Computed values

AgCa$_{2}$Pd$_{4}$Sb$_{3}$ (P$\bar{4}$m2)
functional: GGA-PBEsol
remark: doubtful
density of states within about 0.2 eV of the Fermi level: 0.424 states/eV per atom

M'-type lutetium tantalate, biaxial ε$_{∥}$ = -1%, (100) plane
functional: mBJ
remark: doubtful
hole mass (harmonic mean over directions): 2.529 m_e

La$_{2}$Li$_{3}$O$_{6}$Y (C2/m)
functional: BLYP
electron effective mass: 0.55 electron masses

SSeSi (P2$_{1}$/c), uniaxial strain ε = +2% along [001]
functional: GLLB-SC
calculated band gap: 4.8 eV

C$_{2}$Cr$_{3}$N$_{2}$Ti$_{5}$ (C2)
functional: r2SCAN meta-GGA
remark: doubtful
mean distance from the Cr site to its 3 nearest neighbours: 2.026 Å

Pb2SnS3 (Immm), started as Imm2
functional: SevenNet-0 (machine-learned potential)
formation energy: -0.5 eV per atom

Rh4CuAl3 (Pmmm)
functional: GGA-PBEsol
volume: 13 Å³ per atom

KNb$_{3}$O$_{9}$Rb$_{2}$ (P3m1)
functional: vdW-DF-cx
calculated band gap: 2.6 eV

Ag$_{2}$BeS$_{4}$Si (C2), C2 atomic arrangement
functional: r2SCAN meta-GGA
volume: 19 Å³ per atom

MoB (I41/amd), -1.5% uniaxial strain along [001]
functional: r2SCAN meta-GGA
calculated band gap: 0.0 eV
lab value: unstrained MoB (α, I41/amd): band gap 0 eV (metallic, no gap)

Pd5Ag2Te (I4mm)
functional: SevenNet-0 (machine-learned potential)
shear modulus (Hill average): 19.80 GPa
Young's modulus (Hill average): 56.08 GPa
elastic constant C11: 112.4 GPa
elastic constant C12: 107.9 GPa
elastic constant C13: 105.4 GPa
elastic constant C33: 163.8 GPa

ordered W$_{0.25}$Mo$_{0.75}$Se$_{2}$ (P$\bar{6}$m2)
functional: GW (G0W0@r²SCAN)
calculated smallest direct gap: 1.947 eV